{"formula": "ordered Mg0.5Cd0.5ClBr", "sg": "Cm, No. 8", "xc": "r2SCAN+rVV10", "calculated band gap [eV]": 3.95}
{"formula": "TiAl2", "sg": "Cmmm, No. 65", "case": "Ta_Ti center, 1 in 12", "xc": "GGA-PBE", "density of states within about 0.4 eV of the Fermi level [states/eV per atom]": 0.466}